{"compound": "TaOI2", "space_group": "C2/m", "method": "HSE06+D3", "formation enthalpy [eV per atom]": -1.37}
{"compound": "TlCu4Se3", "space_group": "Pnnm", "method": "r2SCAN", "formation enthalpy [eV per atom]": -0.24}
{"compound": "CCa3N2O2", "space_group": "P-3m1", "method": "r2SCAN", "formation enthalpy [eV per atom]": -2.10}
{"compound": "Be2Te4Zr", "space_group": "R-3m", "method": "r2SCAN+rVV10", "formation enthalpy [eV per atom]": -0.60}